Computed values

formula, symmetry, case, functional, remark, result
pristine W(110), -, "MoF6 adsorbed on a full inhibitor layer of 3-hexyne (bound by hexyne → C6H9* + ½ H2; 3.4 per nm²), 1.48 nm² cell", transition-state theory on optB88-vdW//r²SCAN+rVV10, "not checked against measurements; each molecule is taken to wait as the bound ion; the adsorbed precursor is ionized, so this holds only at about one per cell; with estimated vibrations", Arrhenius activation energy of molecular desorption at 400 °C 1.15 eV; base-10 logarithm of the rate constant for desorption of the intact molecule in s⁻¹ at 250 °C 4.2; base-10 logarithm of the rate constant for desorption of the intact molecule in s⁻¹ at 400 °C 6.7; base-10 logarithm of the rate constant for desorption of the intact molecule in s⁻¹ at 550 °C 8.2
cubic InP, F-43m, "Be atom occupying an In lattice site (BeIn), charge -1, no free-carrier scattering, 1e20 defects/cm³", HSE06 (partly with r²SCAN force constants) + T-matrix and Boltzmann transport, the same calculation in r2SCAN missed its lab check on dopants that give free carriers; the defect's scattering is probably a little low, lattice contribution to the thermal conductivity at 200 K 45.9 W m-1 K-1; lattice contribution to the thermal conductivity at 400 K 26.3 W m-1 K-1; lattice contribution to the thermal conductivity at 600 K 18.2 W m-1 K-1
SiH3SiH2(ads) → SiH3(ads) + SiH2(ads) on mixed-terminated (Co/Si) CoSi2(110), -, -, harmonic transition-state theory on RPBE//rev-vdW-DF2, "a bond is so stretched that an adsorbate may be little more than its pieces; the barrier may be far too high, as the path may not begin at the reactant's lowest pose; an earlier saddle may be higher", log10 k_fwd (s⁻¹) at 200 °C 7.2; log10 k_fwd (s⁻¹) at 300 °C 8.1; log10 k_fwd (s⁻¹) at 400 °C 8.8
RhCl(CO)2* + Zn* → Rh(CO)2* + ZnCl* step on the (111) surface of Rh, -, -, RPBE//rev-vdW-DF2, "close to its periodic image, so may depend on the cell's size; a lower path, on which other bonds change too, may exist", transition-state energy relative to the separately adsorbed reactants 0.21 eV